First-principles data

Ba6Zn5Ga5Si2 [P-6m2] / DFT-r2SCAN / formation energy: -0.4 eV per atom
NiTeO₃·H₂O [P2₁] / r2SCAN+U / formation energy: -1.2 eV per atom
FeTlF₆ [P3̄1c] / r2SCAN+U / density: 5.67 g/cm³
CsRuP₂O₈ [P3̄] / DFT-r2SCAN / formation energy: -2.0 eV per atom
cesium bismuthide [Fm3̄m] / DFT-HSE06 / theoretical least direct gap: 1.40 eV
FeNi₂NaO₆ [P1̄] / DFT-r2SCAN / formation energy: -1.2 eV per atom
Mn₃CoTe₄ [I4̄2m] / r2SCAN+rVV10 / net magnetic moment: 0.2 μB per atom
glaserite-type V₂TmK₃O₈ / DFT-r2SCAN / formation energy: -2.8 eV per atom
OsMnBiO₆ [P312] / r2SCAN+U / formation energy: -1.5 eV per atom
KRuO2F [I41/a] / DFT-r2SCAN / formation energy: -1.6 eV per atom
Fe2VSi [Fm-3m] / DFT-PBE / net magnetic moment: 0.0 μB per atom
MoO3-II [P21/m] / r2SCAN+rVV10 / density: 4.84 g/cm³ / energy above competing phases: 24 meV/atom / cohesive energy: 5.71 eV/atom [experiment: MoO3 (orthorhombic, Pnma): density 4.692 g/cm³; MoO3 (rhombic, Pnma): cohesive energy 5.5367 eV per atom (0 K)]
cesium lead chloride [P1̄] / DFT-HSE06 / theoretical least direct gap: 4.78 eV
lithium barium fluoride [Pm3̄m] / DFT-r2SCAN / net magnetic moment: 0.0 μB per atom
ScCrC2 [P63/mmc] / DFT-PBE / formation energy: -0.4 eV per atom
lead bismuth oxyiodide [Pnma] / r2SCAN+rVV10 / formation energy: -1.3 eV per atom